First-principles data

Q: What does PBEsol give for a Cs$_4$TeHI(100) slab (space group I4mm) (d$_{slab}$ = 8.5 Å)?
A: The distance between the film's outermost nuclei is 6.629 Å and the shortest distance between two atoms is 2.836 Å.

Q: What does HSE06 give for a K$_4$H$_3$F(100) slab (space group I4/mmm) (d$_{slab}$ = 5.5 Å)?
A: The distance between the film's outermost nuclei is 2.875 Å and the shortest distance between two atoms is 2.643 Å.

Task: estimate the r²SCAN result for an Ag$_2$H$_2$F$_5$(010) slab (space group Immm) (d$_{slab}$ = 4.8 Å).
Answer: distance between the film's outermost nuclei 3.388 Å and shortest distance between two atoms 0.970 Å

Q: What does HSE06 give for an YHOSe(010) slab (space group P2$_1$/m) (d$_{slab}$ = 5.9 Å)?
A: The distance between the film's outermost nuclei is 5.289 Å and the shortest distance between two atoms is 0.961 Å.

Task: estimate the r²SCAN result for the (100) surface of LiSr2RuO6 (space group I4/m) (8.2 Å film) (remark: doubtful: the cells may differ in a second way, such as a distortion that only some of them made, so their differences needn't come from the stated change).
Answer: distance between the film's outermost nuclei 7.849 Å

Task: estimate the HSE06 result for a SrHN(110) slab (space group Cmcm) (d$_{slab}$ = 12.0 Å).
Answer: distance between the film's outermost nuclei 11.20 Å and shortest distance between two atoms 1.031 Å

Task: estimate the PBEsol result for the (110) surface of K3ReH6 (space group Fm-3m) (9.0 Å film).
Answer: distance between the film's outermost nuclei 6.652 Å and shortest distance between two atoms 1.674 Å

Q: What does HSE06 give for an AgH$_3$NBr(010) slab (space group P2$_1$/m) (d$_{slab}$ = 5.9 Å)?
A: The distance between the film's outermost nuclei is 4.906 Å and the shortest distance between two atoms is 1.012 Å.

Task: estimate the r²SCAN result for a Ge$_5$Si$_3$C$_2$(100) slab (space group Imm2) (d$_{slab}$ = 5.4 Å) (remark: doubtful: the cells may differ in a second way, such as a distortion that only some of them made, so their differences needn't come from the stated change).
Answer: distance between the film's outermost nuclei 5.364 Å

Q: What does HSE06 give for a V$_2$Ti$_2$O$_7$(010) slab (space group P-1) (d$_{slab}$ = 15.0 Å)?
A: The distance between the film's outermost nuclei is 14.39 Å.

Q: What does HSE06 give for a RbMgAgTe$_2$(100) slab (space group I-4m2) (d$_{slab}$ = 9.0 Å) (remark: doubtful: the cells may differ in a second way, such as a distortion that only some of them made, so their differences needn't come from the stated change)?
A: The distance between the film's outermost nuclei is 10.28 Å.

Q: What does HSE06 give for a NaRaIrH$_6$(110) slab (space group F-43m) (d$_{slab}$ = 8.4 Å)?
A: The distance between the film's outermost nuclei is 7.740 Å and the shortest distance between two atoms is 1.657 Å.

Task: estimate the r²SCAN result for an AgCu$_3$Al$_2$(11-20) slab (space group P3m1) (d$_{slab}$ = 5.5 Å) (remark: doubtful: the cells may differ in a second way, such as a distortion that only some of them made, so their differences needn't come from the stated change).
Answer: distance between the film's outermost nuclei 4.403 Å and shortest distance between two atoms 2.405 Å

Q: What does HSE06 give for a SrBeSbH(11-20) slab (space group P3m1) (d$_{slab}$ = 12.6 Å)?
A: The distance between the film's outermost nuclei is 12.48 Å and the shortest distance between two atoms is 1.411 Å.

Task: estimate the PBEsol result for an Au$_8$InSn$_2$(001) slab (space group C2/m) (d$_{slab}$ = 19.3 Å) (remark: doubtful: the cells may differ in a second way, such as a distortion that only some of them made, so their differences needn't come from the stated change).
Answer: distance between the film's outermost nuclei 19.05 Å

Q: What does HSE06 give for a KAg$_2$SbSe$_4$(100) slab (space group I-42m) (d$_{slab}$ = 7.0 Å)?
A: The distance between the film's outermost nuclei is 6.522 Å and the shortest distance between two atoms is 2.478 Å.

Task: estimate the HSE06 result for a Ba$_2$MgH$_6$(111) slab (space group Fm-3m) (d$_{slab}$ = 4.6 Å).
Answer: distance between the film's outermost nuclei 2.077 Å and shortest distance between two atoms 1.952 Å

Task: estimate the HSE06 result for the (110) surface of NaPbIrH6 (space group F-43m) (7.8 Å film).
Answer: distance between the film's outermost nuclei 7.421 Å and shortest distance between two atoms 1.642 Å

Task: estimate the r²SCAN result for a Cu$_2$O(100) slab (space group P4$_3$2$_1$2) (d$_{slab}$ = 3.7 Å) (remark: doubtful: a label or description may not fit the structure that was computed).
Answer: distance between the film's outermost nuclei 4.550 Å

Q: What does PBEsol give for the (100) surface of KHSe3 (space group P-1) (6.3 Å film)?
A: The distance between the film's outermost nuclei is 4.526 Å and the shortest distance between two atoms is 1.525 Å.

Q: What does HSE06 give for a Fr$_5$HF$_4$(100) slab (space group I4/m) (d$_{slab}$ = 9.7 Å)?
A: The distance between the film's outermost nuclei is 8.826 Å and the shortest distance between two atoms is 2.845 Å.

Task: estimate the r²SCAN result for the (11-20) surface of La4InGa3 (space group R-3m) (8.0 Å film) (remark: doubtful: the cell's symmetry or starting geometry may have kept it from a lower structure).
Answer: distance between the film's outermost nuclei 6.021 Å

Task: estimate the PBEsol result for a LiCe$_2$O$_3$H(100) slab (space group Immm) (d$_{slab}$ = 8.6 Å).
Answer: distance between the film's outermost nuclei 7.816 Å and shortest distance between two atoms 1.722 Å

Task: estimate the r²SCAN result for a Ca$_3$PbH$_2$(110) slab (space group Cmcm) (d$_{slab}$ = 13.9 Å).
Answer: distance between the film's outermost nuclei 12.77 Å and shortest distance between two atoms 2.183 Å